Calculated properties

Ti2ZrBa3O9 (Pmm2, no. 25) was studied in B3LYP, where its calculated band gap equals 3.96 eV.
Within DFT (PBE), Fe4MnV (P-6m2, no. 187) (remark: doubtful: it includes the strain energy of another functional's geometry) is found to have an energy of formation of 0.04 eV per atom.